DFT results

Crystal & Case & Theory & Remark & Result \\
\hline
amorphous oxide with a metal composition of In:Ga:Zn = 1:1:4 & Zn atom (bonded to 4 O; 3.53 Å from the defect) at an O vacancy holding one H (charge -1; as H on metal; the missing O was bonded to 4 Zn; nearest metals Zn at 1.9 Å, Zn at 2.1 Å, Zn at 2.1 Å, Zn at 2.8 Å and Zn at 3.0 Å) & r2SCAN & such values missed their lab check; a learned potential made the glass; it may ionize in a larger cell; metals trap two of the electrons, and in HSE06 such forms are almost never as stable as charge +1 & quadrupole coupling C_Q of ⁶⁷Zn 26.7 MHz; field-gradient asymmetry η 0.45 \\
α-Al$_{2}$O$_{3}$ & carbon incorporated on the aluminum sublattice complexed with interstitial hydrogen, charge -1, spin 1/2, about C1 symmetry, nucleus: O with 1 C at 1.40 Å and 3 Al at 1.83 to 2.20 Å, 1.4 Å from the atom with the most spin & HSE06 & this charge is never the stable one & principal ¹⁷O hyperfine value (smallest in size) -5.68 MHz; principal ¹⁷O hyperfine value (middle in size) -8.07 MHz; principal ¹⁷O hyperfine value (largest in size) -52.7 MHz; core-polarization part of the isotropic ¹⁷O hyperfine coupling 9.85 MHz \\
half-Heusler PtMgSb & - & RPBE + Boltzmann transport with electron-phonon scattering & the same calculation in r2SCAN missed its lab check & phonon-limited resistivity at 295 K 15.2 μΩ cm; electron mean free path at 295 K, as ρλ over the phonon-limited resistivity 8.09 nm \\
charge-compensated Al-doped tetragonal Hf$_{0.5}$Zr$_{0.5}$O$_{2}$ (P42/nmc) with Al on 6.25% of cation sites and vacancies on 1.56% of O sites & ε$_{xx}$ = ε$_{yy}$ = 0% referred to the polar phase's (001) plane, this phase's own lowest-energy orientation, one SQS realization, Hf$_{15}$Zr$_{15}$Al$_{2}$O$_{63}$ & LDA & the same calculation in r2SCAN+rVV10 missed its lab check; the tetragonal cell is distorted, and is tetragonal only on average; functionals disagree widely & mean static permittivity (at fixed strain) 51.5; static permittivity normal to the film (at fixed strain, with its fourfold axis in the film's plane) 50.6; lowest principal static permittivity (at fixed strain) 19.5; middle principal static permittivity (at fixed strain) 49.3; highest principal static permittivity (at fixed strain) 85.6 \\
Br on Se's site in free-standing monolayer InSe & - & rev-vdW-DF2 & a shallow level, mostly set by the cell's size; depends on the cell's size; such values missed their lab check & transition level above valence band (+1/0) 1.10 eV; transition level below conduction band (+1/0) 0.37 eV; transition level relative to the vacuum level (+1/0) -5.06 eV \\
aqueous-phase scission of the germanium–silicon bond in Ge(SiH$_{3}$)$_{3}$-SiH$_{3}$ (a molecular model for SiGe) by the HF$_{2}$⁻ ion & 1 M etchant, +3 explicit H2O, direct reaction, no adduct formed & LC-ωPBE-D3(BJ)/SMD//B3LYP-D4 & this method missed its lab check & Gibbs energy of the reactant complex relative to the separated reactants (25 °C) 31.5 kJ/mol; Gibbs energy of the transition state relative to the separated reactants (Si-F forms, Ge-F forms, Ge-Si breaks and H transfer, 25 °C) 194.5 kJ/mol; Gibbs energy of the product complex relative to the separated reactants (25 °C) 53.2 kJ/mol \\
zincblende GaAs & gold incorporated on the gallium sublattice, charge -2, defect conc. 1E20 cm-3, w/o free-carrier scattering & HSE06 (partly with r²SCAN force constants) + T-matrix and Boltzmann transport & the same calculation in r2SCAN missed its lab check on dopants that give free carriers; the defect's scattering is probably a little low; from a small supercell, whose images affect the defect strongly & reduction of the lattice thermal conductivity at 300 K 51 %; added thermal resistivity at 300 K 22 m K/kW \\
hydroxylated α-cristobalite SiO$_{2}$(101) (single silanols, 4.9 OH/nm²) & O atom (in C2H7O2Si; bonded to H and O; accepting an H bond from O, donating an H bond to O) of the adsorbed product of the step O-SiMe2(NMe2)* + H2O2 → O-SiMe2(OOH)* + HNMe2 (earlier: SiMe2(NMe2)2 binds at O-H and loses NMe2 as HNMe2), coverage 0.61 × 10¹⁴ cm⁻² & r²SCAN ΔSCF on r²SCAN+rVV10 geometries & not checked against measurements; the product may have lower forms; less sure, as electrons probably drifted into a level that the hole pulls down & core-level O 1s binding-energy shift (relative to O bonded to H and O in gaseous H2O2) -1.59 eV; final-state (screening) part of the O 1s shift (relative to O bonded to H and O in gaseous H2O2) -1.90 eV \\
amorphous gallium-zinc oxide (1:2 Ga:Zn) & Ga atom (bonded to 4 O; 2.96 Å from the defect) at an O vacancy (charge +2; the missing O was bonded to 2 Ga and 2 Zn; nearest metals Ga at 2.1 Å, Zn at 2.4 Å, Zn at 2.8 Å, Ga at 3.0 Å and Zn at 3.4 Å) & r2SCAN & such values missed their lab check; a learned potential made the glass; includes a lasting rearrangement of the glass; the sign means little, as η is near 1 & quadrupole coupling C_Q of ⁷¹Ga -31.8 MHz; field-gradient asymmetry η 1 \\
amorphous Si3N4 with 4.3 NH2 and 4.3 NH per nm² & reaction [C5H7O2]* + Ru(EtCp)(NC4H4) → EtCp* + [C5H7O2]Ru(NC4H4) (Ru(EtCp)(NC4H4) = (ethylcyclopentadienyl)(pyrrolyl)ruthenium) at a full inhibitor layer of acetylacetone (enol) (bound by Hacac + NH2* → C5H7O2* + NH3; 3.4 per nm²), 1.16 nm² cell, gas at 10 Pa & transition-state theory on r²SCAN+rVV10 & not checked against measurements; from a constrained structure, not a true saddle; its edge-sharing tetrahedra may be unusually reactive; one patch of a glass that a learned potential made; the final products' energy is unknown; the slab has a lower form; with estimated vibrations & log10 of the net rate per site in s⁻¹, ignoring competing reactions (150 °C) -82.1; log10 of the net rate per site in s⁻¹, ignoring competing reactions (250 °C) -66.8; log10 of the net rate per site in s⁻¹, ignoring competing reactions (350 °C) -56.3 \\
amorphous oxide with a metal composition of In:Ga:Zn = 1:3:2 & O atom (bonded to 1 In, 1 Ga and 2 Zn; 2.74 Å from the defect) at interstitial H (charge -1; as a hydroxyl; nearest metals Ga at 2.4 Å, Ga at 2.4 Å, In at 2.6 Å, In at 2.6 Å and Ga at 3.0 Å) & r2SCAN & not checked against measurements; a learned potential made the glass; it may ionize in a larger cell; metals trap two of the electrons, and in HSE06 such forms are almost never as stable as charge +1; without the cell's charged background, about 0.2 eV higher per unit of positive charge; with the core hole its sign may differ & initial-state O 1s binding-energy shift (relative to its element's mean in the defect-free film) 0.34 eV; initial-state O 1s binding-energy shift (relative to the same atom without the defect) -0.09 eV \\
reaction Ti(N(CH3)2)(Cp)* → Ti(N(CH3)2)* + (Cp)* on Al-terminated γ-TiAl(110) & - & RPBE//rev-vdW-DF2 & may include the slab's own magnetism & activation barrier from the adsorbed reactant 1.95 eV \\